DFT results

ωB97M-V/SMD//B3LYP-D4 gives the first transition state for Ti–O bond cleavage in Ti(OH)2F-OTi(OH)3 (TiO2 cluster model) by H3PO4 in water (3 further explicit waters, etchant at 1 mol/L, a path on which the metal first binds the new group; at this point: Ti-O forms) a Ti-O Wiberg bond order (bond to the leaving group) of 0.76.